Simulation summary

Task: estimate the ωB97X-D3(BJ) result for the protonolysis reaction TaCl₅(g) + HBr(g) → TaBrCl₄(g) + HCl(g).
Answer: length of the newly formed Ta–Br bond in the first product 2.42 Å, MBO of the newly formed Ta–Br bond in product 1 1.22, Hirshfeld atomic charge of tantalum in product 1 0.58 e, H–Cl internuclear separation for the new bond in the second-listed product 1.28 Å and Mayer bond order of the new H-Cl bond in the second product 0.99